r²SCAN-L gives substitutional Y on the Ta site in 1T-TaS2 (P-3m1, no. 164) (1 out of 9) (remark: doubtful: it includes the strain energy of another functional's geometry) a ΔE_sub of -1.72 eV. mBEEF gives substitutional Se on the O site (site 5 of 6) in Bi2Ti4O11 (P-1, no. 2) (1 out of 22) (remark: doubtful: it includes the strain energy of another functional's geometry) a ΔE_sub of 5.06 eV. PBEsol predicts that substitutional Al on the Fe site (next to 8 Fe) in D03 Fe3Ga (1 out of 24) has a ΔE_sub of -0.10 eV. r2SCAN gives substitutional P on the C site in Si4CGe3 (I-42m, no. 121) (1 out of 8) (remark: doubtful) a ΔE_sub of -0.41 eV.